With harmonic transition-state theory on optB88-vdW//rev-vdW-DF2, we obtain for the decomposition of surface-bound MoOF4 to surface-bound MoOF3 and F on Mo(110) with 10.7 coadsorbed O atoms per nm² (1.12 nm² cell) (remark: the same calculation in rev-vdW-DF2 missed its lab check on clean surfaces' barriers; the layer rearranges into a higher form than its reference, and a lower one may exist; an adsorbed state may be short-lived; the layer has a lower arrangement that the search missed) a 200 °C forward rate constant, log10(k/s⁻¹) of 10.2, a 300 °C forward rate constant, log10(k/s⁻¹) of 10.8 and a 400 °C forward rate constant, log10(k/s⁻¹) of 11.2.
Calculations on adsorbed (CH3)2NNH2 → adsorbed CH3N(CH2)NH2 + adsorbed H on Ir(111) bearing 2.5 Me-amd ligands per nm² (1.61 nm² cell, Me-amd: N,N'-dimethylacetamidinate) with harmonic transition-state theory on optB88-vdW//rev-vdW-DF2 (remark: the same calculation in rev-vdW-DF2 missed its lab check on clean surfaces' barriers; may be too fast, as any rise to the separated fragments isn't counted) yield a 200 °C forward rate constant, log10(k/s⁻¹) of 4.5, a 300 °C forward rate constant, log10(k/s⁻¹) of 6.0 and a 400 °C forward rate constant, log10(k/s⁻¹) of 7.0.
With harmonic transition-state theory on RPBE//rev-vdW-DF2, we obtain for the reaction Ru(CH2CHCHCH2)(PhEt)* → Ru(CH2CHCHCH2)* + PhEt* on Ru(10-15) precovered with 11.8 H per nm² (1.69 nm² cell, PhEt: ethylbenzene) (remark: an adsorbate's ring lies on the surface, and has nearly left its metal; may be too fast, as any rise to the separated fragments isn't counted) a 200 °C forward rate constant, log10(k/s⁻¹) of 11.7, a 300 °C forward rate constant, log10(k/s⁻¹) of 11.9 and a 400 °C forward rate constant, log10(k/s⁻¹) of 12.1.
With harmonic transition-state theory on optB88-vdW//rev-vdW-DF2, we obtain for the reaction Ti(N(CH3)2)2Cl2* → Ti(CH3NCH2)(N(CH3)2)Cl2* + H* on Si-terminated C54-TiSi2(111) precovered with 8.8 Cl per nm² (1.36 nm² cell) (remark: the same calculation in rev-vdW-DF2 missed its lab check on clean surfaces' barriers; the surface itself rearranges; the layer rearranges into a lower form than its reference; the barrier may be too high, as the path starts above the reactants' lowest state; counts from the reactant's rearranged layer; the top may be too high, as its layer is in a higher form than the reactant's; the search may have missed a lower arrangement of the layer; may include a further rebuilding of the surface; may be too fast, as any rise to the separated fragments isn't counted) a 200 °C forward rate constant, log10(k/s⁻¹) of -2.3, a 300 °C forward rate constant, log10(k/s⁻¹) of 0.2 and a 400 °C forward rate constant, log10(k/s⁻¹) of 2.0.
With harmonic transition-state theory on optB88-vdW//rev-vdW-DF2, we obtain for the reaction TiCpCl3* → TiCl3* + (Cp)* on Al-terminated Al3Ti(110) precovered with 17.1 Al per nm² (1.4 nm² cell) (remark: the same calculation in rev-vdW-DF2 missed its lab check on clean surfaces' barriers; the barrier may be too high, as the path starts above the reactants' lowest state; DFT didn't follow the whole path; may be too fast, as any rise to the separated fragments isn't counted) a 200 °C forward rate constant, log10(k/s⁻¹) of -0.1, a 300 °C forward rate constant, log10(k/s⁻¹) of 2.2, a 400 °C forward rate constant, log10(k/s⁻¹) of 3.9 and a log10 γ at 300 °C, γ = reaction probability per gas-surface collision of -6.9.
With harmonic transition-state theory on rev-vdW-DF2, we obtain for the reaction Rh(EtCp)(chd)* → Rh(EtCp)* + chd* on Rh(100) (chd: 1,3-cyclohexadiene) (remark: this method missed its lab check on barriers; the path may rise further; only an estimate, as no saddle converged) a 200 °C forward rate constant, log10(k/s⁻¹) of 10.8, a 300 °C forward rate constant, log10(k/s⁻¹) of 11.1, a 400 °C forward rate constant, log10(k/s⁻¹) of 11.3, a log10 of the backward rate constant in site⁻¹ s⁻¹ at 300 °C and unit coverages of -11.7 and a log10 γ at 300 °C, γ = reaction probability per gas-surface collision of 0.0.
With harmonic transition-state theory on optB88-vdW//rev-vdW-DF2, we obtain for the reaction Pt(CH3)2(CO)2* → Pt(CH3)(CO)2* + CH3* on Si-terminated PtSi(011) (axes b < a < c) precovered with 17.7 Pt per nm² (1.58 nm² cell) (remark: the same calculation in rev-vdW-DF2 missed its lab check on clean surfaces' barriers; an adsorbed state may be short-lived; it may split as it lands; may be too fast, as any rise to the separated fragments isn't counted) a 200 °C forward rate constant, log10(k/s⁻¹) of 8.1, a 300 °C forward rate constant, log10(k/s⁻¹) of 8.9 and a 400 °C forward rate constant, log10(k/s⁻¹) of 9.5.
Calculations on the elementary step SiCl3N(CH3)2* → N(CH3)2* + SiCl3* on CoSi2(110) with mixed Co/Si termination with harmonic transition-state theory on r2SCAN+rVV10//rev-vdW-DF2 (remark: the same calculation in rev-vdW-DF2 missed its lab check on barriers; DFT didn't follow the whole path) yield a 200 °C forward rate constant, log10(k/s⁻¹) of 5.4, a 300 °C forward rate constant, log10(k/s⁻¹) of 6.5, a 400 °C forward rate constant, log10(k/s⁻¹) of 7.3, a log10 of the backward rate constant in site⁻¹ s⁻¹ at 300 °C and unit coverages of -2.8 and a log10 γ at 300 °C, γ = reaction probability per gas-surface collision of -4.3.